Within r2SCAN with HSE06 band edges, an interstitial N atom in zircon-type ZrSiO₄ (remark: a lower state may be missing) is found to have a no-phonon line energy for electron trapping by the defect in charge state 0 of 3.51 eV, a reorganisation energy λ for electron capture by a centre of charge 0 of 1.63 eV, a mean phonon energy of the q → q − 1 electron-capture transition with q = 0 of 74 meV, a Huang–Rhys factor S (lower bound, electron capture, q = 0) of 21.9, a classical barrier height E_b for radiationless electron capture at defect charge 0 of 0.54 eV and a FWHM at 300 K of the luminescence from electron capture by a centre of charge 0 of 0.87 eV.

Within r²SCAN, an interstitial Na atom in α-niobium dioxide is found to have a Q_Bader(Na), q = +1 of 0.83 e.

Within PBEsol ΔSCF on r2SCAN+rVV10 geometries, an N atom (in C8H19N2Ta; bonded to 2 C and Ta) of the adsorbed product of the step O-H* + O-Ta(NtBu)(NEt2)2* → (O)2Ta(NtBu)(NEt2)* + HNEt2 (earlier: Ta(NtBu)(NEt2)3 binds at O-H and loses NEt2 as HNEt2) on amorphous Ta2O5 with 4.7 OH per nm² (coverage 0.79 per nm²) (remark: its lab check passed, but had no case like this; one small patch, and a learned potential made the glass; the surface is metastable, as it has a lower form; the product may have lower forms) is found to have a N 1s binding energy (referenced to the vacuum level of the adsorbate-free surface, calibrated to one measured line) of 402.59 eV.

2H-MoS₂ (P63/mmc) containing 2.3×10²¹ cm⁻³ substitutional O_S defects (6.25% of S sites) (bulk layered crystal, periodic array of neutral dopants, at the undoped r2SCAN+rVV10 lattice, no spin-orbit coupling) was studied in LAK on r2SCAN+rVV10 geometries (remark: the same calculation in HSE06 missed its lab check; other states lie between the host-like edges), where its computed dopant-induced band-gap change ΔE_g between host-derived band edges equals 0.000 eV.

the reaction Ru(cymene)(chd)* + O* → Ru(cyclo[CH2CHCHCHCHCH])(cymene)* + OH* on Ru(0001) precovered with 5.0 O per nm² (1.59 nm² cell, chd: 1,3-cyclohexadiene, cymene: p-cymene) was studied in harmonic transition-state theory on rev-vdW-DF2 (remark: this method missed its lab check on clean surfaces' barriers; may be too fast, as any rise to the separated fragments isn't counted), where its log10(k_f/s⁻¹) at 200 °C, per site at unit coverages equals 1.3, its log10(k_f/s⁻¹) at 300 °C, per site at unit coverages equals 3.4 and its log10(k_f/s⁻¹) at 400 °C, per site at unit coverages equals 4.9.

Within rev-vdW-DF2, an ordered monolayer of the amine C6H7N (R-NH2 → RNH2*, R = phenyl) on clean gold (111) surface (3.92 molecules per nm², 2 per cell) (remark: not checked against measurements; without the herringbone reconstruction) is found to have a substrate workfunction (WF) before SAM deposition of 5.49 eV.

Within r²SCAN, an interstitial Ir atom in 4H-silicon carbide (4H polytype, charge +1, atom: C with 2 Si at 1.77 to 1.85 Å and 1 Ir at 1.83 Å, 1.8 Å from the defect) is found to have a QTAIM atomic charge of C in the ground state of -1.54 e and a Bader charge difference Δq of C (defective minus pristine crystal) of 1.19 e.

Within ωB97M(2) with measured sublimation enthalpies, the reaction 2 WOCl4(g) + 6 HI(g) → W(s) + WO2Cl2(g) + 3 I2(g) + 6 HCl(g) (remark: the same calculation in ωB97M-V missed its lab check) is found to have a ΔH(298 K) of reaction of 1.76 eV.

Within r²SCAN, a Ga atom (with a share of the trapped electrons; neighbours O at 1.89, 1.94 and 1.99 Å; nearest metal Ga at 2.44 Å; 3.18 Å from the defect) at interstitial H (charge -1; as a hydroxyl; nearest metals Ga at 2.4 Å, Zn at 2.5 Å, Zn at 2.7 Å, Ga at 3.2 Å and Ga at 3.2 Å) in Ga-Zn-O in the amorphous phase (Ga:Zn at. ratio 2:1) (remark: not checked against measurements; a learned potential made the glass; metals trap two of the electrons; without the cell's charged background, about 0.2 eV higher per unit of positive charge; with the core hole its sign may differ) is found to have a Ga 1s binding energy shift in the initial-state approximation, relative to the Ga mean in the pristine film of 0.12 eV and an initial-state contribution to the Ga 1s binding energy shift, referenced to the same atom with no defect present of -0.46 eV.

Within DD-PBE0 on HSE06 geometries, a Be dopant on a B site adjacent to a missing N atom in h-boron nitride in P6₃/mmc (at the measured lattice, charge -1, spin 1/2, about C2v symmetry, nucleus: B with 3 N at 1.40 to 1.46 Å, 2.59 Å from the atom with the most spin, mean of 2 alike) is found to have an isotropic ¹¹B hyperfine coupling constant of 1.80 MHz, a b(¹¹B) (A∥ = a + 2b) of 1.28 MHz, a C_Q(¹¹B) of 3.68 MHz and a spin-up minus spin-down electron count in the atom's Voronoi cell of 0.020 electrons.

Within r2SCAN+rVV10 on rescaled r2SCAN geometries, interstitial Cl in NbAl3 in I4/mmm (another low site, Cl next to 5 Al and 1 Nb, host Al displaced off the lattice sites, 1.43 Å from the nearest ideal Al site) (remark: not checked against measurements) is found to have a relative energy E_rel with respect to the site most favoured by r2SCAN (Cl with 5 Al and 1 Nb neighbours, no zero-point correction) of 0.00 eV.

thermal ALD of Pt on Pt(111) from Pt(CH3)3Cp, then O2, then NH3 (doses: 10 Pa for 2 s then 100 Pa for 10 s then 100 Pa for 10 s, with 5 s purges) was studied in a mean-field microkinetic model on optB88-vdW//rev-vdW-DF2 (worse than guessing on published processes) (remark: this model missed its lab check; the precursor already loosens a ligand as it lands; the model has no sink for the precursor's carbon, so any that stays limits growth; no growth of Pt, with solid C favoured; that may be false, as this functional puts deposition too far uphill; not yet steady), where its net number of Pt atoms deposited per unit area per cycle at 100 °C equals -0.0097 atoms/nm².

Al_Si at the coincidence-site-lattice interface between Si-terminated NiSi₂(111) and N-terminated TiN(111) (one solute atom per 0.88 nm², matched at 7:12 surface cells, rotated by 10.9°, TiN strained by -2.8% and -2.8%) was studied in r²SCAN (remark: not checked against measurements; an idealized interface, with no sites tried inside the TiN; may not be fully relaxed; the conductor would break within itself first; the fracture surfaces are metastable), where its energy change on moving a substitutional solute atom from bulk NiSi₂ to the TiN fracture surface equals 0.01 eV.

Within TASK on r2SCAN geometries, AlP (F-43m) with Zn on 1.56% of the Al sites (3.8×10²⁰ cm⁻³) (periodic array of neutral dopants, at the undoped r2SCAN lattice, no spin-orbit coupling) (remark: the same calculation in HSE06 missed its lab check) is found to have a hole effective mass from the plasma frequency of 0.705 mₑ and a bare plasma frequency ω_p of 0.862 eV.

Within r²SCAN, a B dopant on a Ga site adjacent to an In dopant on a Ga site in wurtzite gallium(III) nitride in P6₃mc (charge 0, C1 symmetry, local vibrational mode: the 2nd highest of 7 found about its light atoms) (remark: the defect has a further local mode, which wasn't calculated; may lie within the host's longitudinal optical band) is found to have a fraction of the mode's kinetic energy localized on the defect's B atom of 0.34, a modal KE fraction (N neighbour, 1.69 Å from defect B) of 0.13, a modal KE fraction (N neighbour, 1.62 Å from defect B) of 0.11, a modal KE fraction (N neighbour, 1.64 Å from defect B) of 0.07, a modal KE fraction (N neighbour, 1.68 Å from defect B) of 0.03 and an angle between the c axis and the displacement of the defect B atom of 83 °.

the aqueous conversion of [Ti(C3H2O4)2(OH)(H2O)]⁻ (octahedral, singlet, ligand bound by 4 carboxyl O) to [TiO(C3H2O4)(C3H3O4)]⁻ (square pyramidal, singlet, ligand bound by 4 carboxyl O, protonated at carboxyl O) (balanced by liquid water; ligand, in any protonation state: malonate) was studied in LC-ωPBE-D3(BJ)/SMD//B3LYP-D4 with no outer waters (remark: not checked against measurements), where its ΔG° at 25 °C equals 10.9 kJ mol⁻¹.

Within HSE06 on r2SCAN+rVV10 geometries, m-phase HfO₂ (P21/c) containing aluminum at 6.25% and niobium at 6.25% of all cations (clamped to the polar phase's (001) plane at -2% biaxial strain, in its own lowest orientation, one quasi-random Hf28Al2Nb2O64 cell) (remark: not checked against measurements) is found to have a film energy relative to the polar orthorhombic phase (Pca2_1) film of -58.9 meV per formula unit.

An Al dopant on a Si site adjacent to a Mg dopant on a Si site in β-silicon nitride (charge 0, spin 1/2, about C1 symmetry, nucleus: N with 2 Si at 1.65 to 1.66 Å and 1 Mg at 1.91 Å, 3.11 Å from the atom with the most spin) was studied in PBEsol on HSE06 geometries, where its ¹⁴N isotropic hyperfine coupling constant equals 1.71 MHz, its ¹⁴N anisotropic hyperfine constant b (A∥ = a + 2b) equals 3.54 MHz, its ¹⁴N quadrupole coupling constant e²qQ/h equals 1.08 MHz and its spin-up minus spin-down electron count in the atom's Voronoi cell equals 0.073 electrons.

Within r²SCAN, a Ga atom (bonded to 4 O; 2.84 Å from the defect) at interstitial H (charge -1; as H on metal; nearest metals Ga at 1.5 Å, Ga at 2.5 Å, Ga at 2.8 Å, Ga at 3.0 Å and Ga at 3.2 Å) in Ga₂O₃ with an amorphous structure (remark: not checked against measurements; a learned potential made the glass; usually not the lowest form at this charge; includes a lasting rearrangement of the glass; without the cell's charged background, about 0.2 eV higher per unit of positive charge; with the core hole its sign may differ) is found to have a Ga 1s binding energy shift in the initial-state approximation, relative to the Ga mean in the pristine film of 0.23 eV and an initial-state contribution to the Ga 1s binding energy shift, referenced to the same atom with no defect present of -0.13 eV.

Nb adatom on a free-standing 1T-SnS₂ monolayer with a nearest-neighbour S divacancy across the layer, one vacancy in the top and one in the bottom face (at the transition state for passing through) was studied in r2SCAN+rVV10, where its perpendicular distance from the mid-plane of the sheet equals 1.20 Å, its Bader charge of Nb equals 1.37 e, its μ_Nb (Hirshfeld) equals 0.60 μB, its total spin moment M_tot equals 1 μB, its shortest Nb-S distance equals 2.26 Å and its shortest Nb-Sn distance equals 2.72 Å.

The reaction O-H* + AlMe2(OiPr) → O-AlMe(OiPr)* + CH4 (first ligand exchange) on hydroxylated monoclinic-phase HfO₂(1̄11) slab with 2.3 on-top OH, 2.3 bridging OH and 2.3 H₂O per nm² (1.31 nm² cell) was studied in RPBE//r2SCAN+rVV10 (remark: not checked against measurements; other bonds change too), where its precursor-state adsorption energy before reaction (negative = bound) equals -0.45 eV.

gaseous BCl(NEt2) (name: chloro(diethylamido)boron) was studied in G0W0@ωB97X-D3(BJ)//ωB97X-D3(BJ) (remark: not checked against measurements), where its E_B of occupied level 19 (numbered from the HOMO, degenerate levels grouped) equals 24.8 eV, its E_B of occupied level 20 (numbered from the HOMO, degenerate levels grouped) equals 25.2 eV and its E_B of occupied level 21 (numbered from the HOMO, degenerate levels grouped) equals 28.6 eV.

Within r²SCAN, an O atom (bonded to 3 Ga; 2.83 Å from the defect) at an O vacancy holding one H (charge +1; as H on metal; the missing O was bonded to 3 Ga; nearest metals Ga at 1.8 Å, Ga at 1.8 Å, Ga at 3.3 Å, Ga at 3.4 Å and Ga at 3.4 Å) in amorphous phase of In-Ga-Zn-O with 1:3:2 cation stoichiometry (remark: such values missed their lab check; a learned potential made the glass) is found to have a C_Q(¹⁷O) of 6.62 MHz and a quadrupole asymmetry parameter η of 0.08.

Within PBEsol, the Cu solute atom at the (111) surface of cobalt in Fm3̄m (unreconstructed, with the B step (close-packed, with a triangular microfacet), on the vicinal (332) surface with terraces 11.3 Å wide, one Cu per 7.3 Å of step, with Cu attached to the step as an adatom) is found to have an atomic magnetic moment of copper of 0.1 μB.

Within optB86b-vdW on r2SCAN geometries, K diffusion via vacancies in molybdenum phosphide in P6̄m2 (on Mo's site, paired with a vacancy of Mo) (remark: the same calculation in r2SCAN missed its lab check; a structure wasn't relaxed in its final electronic state; an upper bound) is found to have an activation energy of diffusion at a fixed vacancy concentration of 3.49 eV.

Within transition-state theory on r2SCAN+rVV10, the reaction O-H* + O-TiBr3* → (O)2TiBr2* + HBr (later ligand exchange; following O-H* + TiBr4 → O-TiBr3* + HBr; the grafted Ti is bonded to one O and one OH of the surface) on hydroxylated anatase TiO₂(001) surface with a terminal OH density of 4.7 nm⁻² (1.28 nm² cell) (remark: this method missed its lab check on barriers) is found to have a log₁₀ of the first-order rate constant for barrier crossing at 100 °C, in s⁻¹ of 7.1, a log₁₀ of the first-order rate constant for barrier crossing at 200 °C, in s⁻¹ of 8.2, a log₁₀ of the first-order rate constant for barrier crossing at 300 °C, in s⁻¹ of 8.9 and a log₁₀ of the first-order rate constant for barrier crossing at 400 °C, in s⁻¹ of 9.4.

Within PBEsol on HSE06 geometries, a La dopant on an Al site adjacent to a Zn dopant on an Al site in α-aluminum oxide in R3̄c (charge 0, spin 1/2, about C1 symmetry, nucleus: Al with 6 O at 1.85 to 1.98 Å, 1.85 Å from the atom with the most spin) is found to have a spin-up minus spin-down electron count in the atom's Voronoi cell of -0.004 electrons.

An S atom (bonded to 2 H, and to Al of the surface; donating 2 H bonds to F) of intact adsorbed H2S on AlN(0001), with three F for every four top Al atoms (coverage 1.00 per nm²) was studied in HSE06 ΔSCF on r2SCAN+rVV10 geometries (remark: not checked against measurements; the slab has an unscreened polarization field; a bond of the surface opens), where its sulfur 2p3/2 core-electron binding energy shift (ΔCEBE) from S bonded to 2 H in gaseous H₂S equals 0.03 eV.

Si(GeH₃)₃–OH + H2O (aqueous Si–O cleavage assisted by H₃PO₄, SiGe cluster model) (3 further explicit waters, etchant at 1 mol/L, associative path) was studied in ωB97M-V/C-PCM//B3LYP-D4 (remark: this method missed its lab check; the change with temperature is unreliable), where its log10 of the per-bond transition state theory rate in s⁻¹ at 80 °C in 1 M etchant equals -1.9 and its log10 of the per-bond transition state theory rate in s⁻¹ at 160 °C in 1 M etchant equals -1.1.

Within PBEsol on r2SCAN geometries, Ti on Si's site (2.6 Å into the amorphous SiO2 from the electrode's outer plane; nearest its centre are Ti at 0.0 Å, O at 1.8 Å and O at 1.8 Å) in a stack of Ru(0001)/a-SiO₂/Ru(0001) MIM structure with 1.1 added oxygen atoms per nm² (remark: atoms' shifts narrowly missed their lab check; one small model of the interface) is found to have an initial-state Ru 3d binding energy shift due to the defect, for a single atom 3.2 Å from the defect centre of -0.01 eV, an initial-state Si 2p binding energy shift due to the defect, for a single atom 3.2 Å from the defect centre of -0.38 eV, an initial-state Si 2p binding energy shift due to the defect, for a single atom 3.3 Å from the defect centre of -0.36 eV, an initial-state O 1s binding energy shift due to the defect, for a single atom 3.5 Å from the defect centre of -0.15 eV, an initial-state O 1s binding energy shift due to the defect, for a single atom 3.9 Å from the defect centre of -0.15 eV and an initial-state Ru 3d binding energy shift due to the defect, for a single atom 4.0 Å from the defect centre of -0.01 eV.

N_i near the a-HfO₂/a-InGaZn₄O₇ interface (0.6 Å into the amorphous HfO2 from interface 2, bonded to 3 O at charge +5, bonded to 1 Hf + 1 In + 1 O + 1 Zn at charge -1) was studied in r²SCAN (remark: one site in one model; includes a wider rearrangement of the stack; not converged with the cell's size; its depth differs with its charge; the same calculation in HSE06 missed its lab check), where its E_t − E_v (+5/+4), a-InGaZn₄O₇ equals 0.39 eV, its E_t − E_v (+4/+3), a-InGaZn₄O₇ equals 0.52 eV and its E_t − E_v (+3/+2), a-InGaZn₄O₇ equals 1.03 eV.

An O atom (of a hydroxyl; neighbours Zn at 1.99 Å (which has 4 O), Zn at 2.02 Å (4 O), Zn at 2.02 Å (3 O); H at 1.001 Å; 1.0 Å from the defect) at interstitial H (charge -1; as a hydroxyl; nearest metals Zn at 2.1 Å, Zn at 2.3 Å, Zn at 2.4 Å, In at 2.5 Å and In at 2.7 Å) in amorphous phase of In-Ga-Zn-O with 2:1:3 cation stoichiometry was studied in r²SCAN (remark: such values missed their lab check; a learned potential made the glass; the structure isn't a minimum in HSE06; metals trap two of the electrons, and in HSE06 such forms are almost never as stable as charge +1; includes a lasting rearrangement of the glass), where its C_Q(¹⁷O) equals -3.98 MHz and its quadrupole asymmetry parameter η equals 0.26.